| compound | symmetry | functional | product of resistivity and electron mean free path along the least favourable axis [×10⁻¹⁶ Ω m²] |
|---|---|---|---|
| CoIr$_{3}$ | Pmmm, #47 | DFT (r2SCAN) | 10.5 |